First-principles data

optPBE-vdW run on Al2Pt3Mg3 in P63/mcm, point defect In_Al, on 1 of 8 sublattice sites finished: density of states within about 0.4 eV of the Fermi energy = 0.366 states/eV per atom
PBEsol run on Ni3Co10Ir in P3m1 finished: cell parameter a = 2.503 Å, lattice parameter c = 27.89 Å